r²SCAN predicts that Li2CuF6 (Pnnm) has a m*$_{DOS}$ (electrons) of 17 m_0, an effective DOS N$_c$ (T = 300 K) of 1.7e+21 per cm³, a gap to the next-higher conduction band in the same spin channel of 0.00 eV, a hole mass of 31 m_0, a valence band DOS mass of 21 m_0 and a hole effective density of states (Nv) at 300 K of 2.4e+21 per cm³.